Simulation summary

Formula & System & Theory & Remark & Mean out-of-plane polar cation-anion offset in the bulk [Å] \\
\hline
wurtzite Zn0.67Mg0.33O(0001) film sandwiched between Al-terminated NiAl(001) electrodes under short-circuit conditions & 8 cation planes thick, ordered alloy with zigzag chains of the rarer cation, CsCl-type NiAl strained to fit the film, single domain & r2SCAN+rVV10 & not checked against measurements & 0.61 \\
wurtzite Al0.67Sc0.33N(0001) thin-film capacitor with its top and bottom Mo(110) electrodes shorted together & 8 cation planes thick, ordered alloy with zigzag chains of the rarer cation, bcc Mo strained to fit the film, single domain, with 1/3 O added for each outermost cation at its top interface, polarized toward the top interface & r2SCAN+rVV10 & not checked against measurements & 0.50 \\